Calculated properties

## rhombohedral K3La3CeS8 (potassium lanthanum cerium sulfide) (#166)
r2SCAN + spin-orbit coupling results
valence-band spin splitting: 0.00 meV
valence-band spin-splitting coefficient α: 0.00 eV Å
magnitude of the conduction-band spin splitting: 0.00 meV
CB spin-splitting coefficient α: 0.00 eV Å

## Ca2InGaTe5 (Cmc21)
r2SCAN + spin-orbit coupling results
valence-band spin splitting: 0.00 meV
valence-band spin-splitting coefficient α: 0.06 eV Å
magnitude of the conduction-band spin splitting: 15 meV
CB spin-splitting coefficient α: 0.18 eV Å

## triclinic HO5PZn2 (#2)
r2SCAN + spin-orbit coupling results
valence-band spin splitting: 0.00 meV
valence-band spin-splitting coefficient α: 0.00 eV Å
magnitude of the conduction-band spin splitting: 0.00 meV
CB spin-splitting coefficient α: 0.00 eV Å

## orthorhombic MnAlSi (manganese aluminum silicide) (#62)
r2SCAN + spin-orbit coupling results
valence-band spin splitting: 0.00 meV
valence-band spin-splitting coefficient α: 0.00 eV Å
magnitude of the conduction-band spin splitting: 0.00 meV
CB spin-splitting coefficient α: 0.00 eV Å

## tetragonal ZnAl2Te4 (zinc aluminum telluride) (#111)
r2SCAN + spin-orbit coupling results
valence-band spin splitting: 0.00 meV
valence-band spin-splitting coefficient α: 0.06 eV Å
magnitude of the conduction-band spin splitting: 0.00 meV
CB spin-splitting coefficient α: 0.12 eV Å

## monoclinic C5H4N2O7U (#14)
r2SCAN + spin-orbit coupling results
valence-band spin splitting: 0.00 meV
valence-band spin-splitting coefficient α: 0.00 eV Å
magnitude of the conduction-band spin splitting: 0.00 meV
CB spin-splitting coefficient α: 0.00 eV Å

## trigonal K2AgRhBr6 (potassium silver rhodium bromide) (#164)
r2SCAN + spin-orbit coupling results
valence-band spin splitting: 0.00 meV
valence-band spin-splitting coefficient α: 0.00 eV Å
magnitude of the conduction-band spin splitting: 0.00 meV
CB spin-splitting coefficient α: 0.00 eV Å

## monoclinic C10H18BrNO4S (#4)
r2SCAN + spin-orbit coupling results
valence-band spin splitting: 1 meV
magnitude of the conduction-band spin splitting: 0.00 meV

## tetragonal C12H20S6 (#88)
r2SCAN + spin-orbit coupling results
valence-band spin splitting: 0.00 meV
valence-band spin-splitting coefficient α: 0.00 eV Å
magnitude of the conduction-band spin splitting: 0.00 meV
CB spin-splitting coefficient α: 0.00 eV Å

## cubic Cs2I6Po (#225)
r2SCAN + spin-orbit coupling results
valence-band spin splitting: 0.00 meV
valence-band spin-splitting coefficient α: 0.00 eV Å
magnitude of the conduction-band spin splitting: 0.00 meV
CB spin-splitting coefficient α: 0.00 eV Å

## monoclinic C3H5N2NaO4S (#14)
r2SCAN + spin-orbit coupling results
valence-band spin splitting: 0.00 meV
valence-band spin-splitting coefficient α: 0.00 eV Å
magnitude of the conduction-band spin splitting: 0.00 meV
CB spin-splitting coefficient α: 0.00 eV Å

## Ba3SiO5 (I4/mcm)
r2SCAN + spin-orbit coupling results
valence-band spin splitting: 0.00 meV
valence-band spin-splitting coefficient α: 0.00 eV Å
magnitude of the conduction-band spin splitting: 0.00 meV
CB spin-splitting coefficient α: 0.00 eV Å

## monoclinic C7H18N2O6 (#4)
r2SCAN + spin-orbit coupling results
valence-band spin splitting: 0.00 meV
magnitude of the conduction-band spin splitting: 0.00 meV

## monoclinic C6H18N4O6 (#14)
r2SCAN + spin-orbit coupling results
valence-band spin splitting: 0.00 meV
valence-band spin-splitting coefficient α: 0.00 eV Å
magnitude of the conduction-band spin splitting: 0.00 meV
CB spin-splitting coefficient α: 0.00 eV Å

## orthorhombic FO4PSn (#62)
r2SCAN + spin-orbit coupling results
valence-band spin splitting: 0.00 meV
valence-band spin-splitting coefficient α: 0.00 eV Å
magnitude of the conduction-band spin splitting: 0.00 meV
CB spin-splitting coefficient α: 0.00 eV Å

## tetragonal K2CaCdAs2 (potassium calcium cadmium arsenide) (#115)
r2SCAN + spin-orbit coupling results
valence-band spin splitting: 0.00 meV
magnitude of the conduction-band spin splitting: 0.00 meV
CB spin-splitting coefficient α: 0.05 eV Å

## tetragonal Hf2TiPd4Sb4 (hafnium titanium palladium antimonide) (#121)
r2SCAN + spin-orbit coupling results
valence-band spin splitting: 1 meV
valence-band spin-splitting coefficient α: 0.08 eV Å
magnitude of the conduction-band spin splitting: 18 meV
CB spin-splitting coefficient α: 0.36 eV Å

## monoclinic CN6Si4Y2 (#14)
r2SCAN + spin-orbit coupling results
valence-band spin splitting: 0.00 meV
valence-band spin-splitting coefficient α: 0.00 eV Å
magnitude of the conduction-band spin splitting: 0.00 meV
CB spin-splitting coefficient α: 0.00 eV Å

## GeBr4 (P21/c)
r2SCAN + spin-orbit coupling results
valence-band spin splitting: 0.00 meV
valence-band spin-splitting coefficient α: 0.00 eV Å
magnitude of the conduction-band spin splitting: 0.00 meV
CB spin-splitting coefficient α: 0.00 eV Å

## monoclinic HKPSe3 (#12)
r2SCAN + spin-orbit coupling results
valence-band spin splitting: 0.00 meV
valence-band spin-splitting coefficient α: 0.00 eV Å
magnitude of the conduction-band spin splitting: 0.00 meV
CB spin-splitting coefficient α: 0.00 eV Å

## rhombohedral O13Pb4RhSb3 (#160)
r2SCAN + spin-orbit coupling results
valence-band spin splitting: 0.00 meV
magnitude of the conduction-band spin splitting: 0.00 meV
CB spin-splitting coefficient α: 0.05 eV Å

## triclinic C3H3N7O3 (#2)
r2SCAN + spin-orbit coupling results
valence-band spin splitting: 0.00 meV
valence-band spin-splitting coefficient α: 0.00 eV Å
magnitude of the conduction-band spin splitting: 0.00 meV
CB spin-splitting coefficient α: 0.00 eV Å

## monoclinic C12H22ClNO4 (#4)
r2SCAN + spin-orbit coupling results
valence-band spin splitting: 0.00 meV
magnitude of the conduction-band spin splitting: 0.00 meV

## orthorhombic AgAl11O17 (silver aluminum oxide) (#40)
r2SCAN + spin-orbit coupling results
valence-band spin splitting: 3 meV
magnitude of the conduction-band spin splitting: 0.00 meV